Calculated properties

## Ni(111) with adsorbed SiH2Cl2 and no other surface species or termination layer, coverage 1.20 per nm², reacted: split into SiHCl (on Ni), H (on Ni) and Cl (on Ni), 1 Si-H and 1 Si-Cl bonds opened
r2SCAN+rVV10 results
shortest bond length between an Cl atom of the adsorbate and an Ni atom of the surface: 2.26 Å
shortest bond length between an Si atom of the adsorbate and an Ni atom of the surface: 2.15 Å
shortest bond length between an H atom of the adsorbate and an Ni atom of the surface: 1.54 Å

## atomic Cl adsorbed on Ni-terminated δ-Ni2Si(100) (axes b < a < c)
rev-vdW-DF2 results
closest Cl(ads)–Ni(surf) contact: 2.29 Å

## ClF3 on unpassivated NiAl(110), coverage 1.08 per nm², reacted: split into Cl (on Al and Ni) and 3 × F (on Al), 3 Cl-F bonds opened
r2SCAN+rVV10 results
shortest bond length between an Cl atom of the adsorbate and an Ni atom of the surface: 2.29 Å
shortest bond length between an Cl atom of the adsorbate and an Al atom of the surface: 2.34 Å
shortest bond length between an F atom of the adsorbate and an Al atom of the surface: 1.65 Å

## AlCl3 on unpassivated NiO(100), molecular adsorbate, areal density 0.73 nm⁻²
r2SCAN+rVV10 results
remark: no Hubbard U
shortest bond length between an Cl atom of the adsorbate and an Ni atom of the surface: 2.45 Å
shortest bond length between an Al atom of the adsorbate and an O atom of the surface: 1.78 Å
largest Al-Cl bond length change, adsorbed minus free molecule: 0.091 Å